First-principles data

transition-state theory on r2SCAN+rVV10 run on chlorinated m-HfO2(-111) (2.3 terminal Cl/nm², 6.9 bridging Cl/nm²), reaction Cl* + MoF6 → F* + MoF5Cl, surface cell area 1.31 nm², p = 10 Pa (remark: this method missed its lab check on sticking probabilities; includes the strain of a crowded layer; the saddle covers only part of the step) finished: log10 of the net rate per site in s⁻¹, ignoring competing reactions (150 °C) = -7.1, log10 of the net rate per site in s⁻¹, ignoring competing reactions (250 °C) = -6.0, log10 of the net rate per site in s⁻¹, ignoring competing reactions (350 °C) = -5.1, log10 of the net rate per site in s⁻¹, ignoring competing reactions (450 °C) = -4.5
transition-state theory on rev-vdW-DF2//r2SCAN+rVV10 run on bare TiN(100) surface, reaction GaCl3 → GaCl2* + Cl* at a full inhibitor layer of aniline (bound by aniline → C6H6N* + ½ H2; 4.5 per nm²), surface cell area 1.78 nm², p = 10 Pa (remark: not checked against measurements; from a constrained structure, not a true saddle; its electronic state is in doubt; other bonds change too; the product can fall back, so it assumes a further step that takes 1 s; the top may be a constrained point on the way into the layer; with estimated vibrations) finished: log10 of the net rate per site in s⁻¹, ignoring competing reactions (150 °C) = -11.9, log10 of the net rate per site in s⁻¹, ignoring competing reactions (250 °C) = -12.0, log10 of the net rate per site in s⁻¹, ignoring competing reactions (350 °C) = -12.1